First-principles data

| Crystal | Symmetry | Case | Functional | Result |
|---|---|---|---|---|
| ordered TiS₁.₅Se₀.₅ | - | free-standing 2D crystal, +2% uniaxial strain along a shortest lattice vector | MACE-MPA-0 (machine-learned potential) | energy relative to the unstrained cell 2.774 meV/atom; uniaxial stress, positive in tension 1.333 N/m |
| ordered WS₀.₂₅Se₁.₇₅ | P3m1, trigonal | +2% biaxial strain in the (0001) plane | PBE+D3(BJ) | energy relative to the unstrained cell 10.56 meV/atom; mean in-plane stress, positive in tension 4.435 GPa |
| Cd2InAl3O8 | Cm | +1.5% biaxial strain in the (001) plane | MACE-MPA-0 (machine-learned potential) | energy relative to the unstrained cell 3.606 meV/atom; mean in-plane stress, positive in tension 3.246 GPa |
| hexagonal WO₃ | P6/mmm, hexagonal | +3% shear strain between [11-20] and [1-100] | PET-OMat-S (machine-learned potential) | energy relative to the unstrained cell 6.097 meV/atom; shear stress 4.142 GPa |